DyMg₂Cr₃S₈ [R-3m]
functional: r²SCAN
B_0: 78 GPa

GeTe₂ [P2₁/c], temperature: 300
functional: Boltzmann equation in r²SCAN+rVV10
directionally averaged lattice thermal conductivity κ_L at 300 K from the r2SCAN phonon BTE: 0.56 W m⁻¹ K⁻¹
lattice thermal conductivity along the least conductive direction at 300 K (BTE, r2SCAN): 0.33 W m⁻¹ K⁻¹
anisotropy factor κ_lat(max)/κ_lat(min) at T = 300 K from the BTE with the r2SCAN meta-GGA: 2.66
mean relative phonon linewidth at 300 K (BTE, r2SCAN): 2.94 %
proportion of κ_L due to wave-like phonon tunnelling at 300 K (Boltzmann equation, r2SCAN): 15.57 %

Pd₃Ag₄ [R-3m], spin-orbit: if heavy
functional: r²SCAN
r2SCAN square-wire resistivity ρ (w = 8 nm, T = 300 K, any SOC correction included): 9.0 μΩ·cm

BaSnTeO₆ [P312]
functional: HSE06+D3
magnetization M: 0.00 μB per atom

TaSbO₄ [Pnna]
functional: r²SCANh
heat of formation: -2.42 eV atom⁻¹

RuAs₄ [C2/m]
functional: r²SCAN
heat of formation: -0.25 eV atom⁻¹

La3AgSnS7 [P63]
functional: r²SCAN+rVV10
B_0: 64 GPa

Lu₂Hf₂O₇ [C2/m]
functional: r²SCAN0
calculated energy band gap: 6.78 eV